r2SCAN+rVV10 gives an isolated slab with 6 metal-atom layers built from bulk ferroelectric Pca21 ZrO2 in the (111) orientation (polar axis c, with 1 × (OH⁻ added on the positive face and H⁺ added on the negative face), doped with 2 N for O and 1 O vacancy per 46 Å² cell, dopants in the outermost cation layer at the polarization's positive face) (remark: not checked against measurements; includes a lasting rearrangement of the host) a mean cation-only coordination number of N of 4, an average N–ligand distance in the first coordination shell of 2.130 Å, a mean N Bader charge of -1.66 e, a mean number of cations bound to NH of 3, a mean bond length of NH of 2.31 Å and a mean Bader charge of NH of -1.26 e.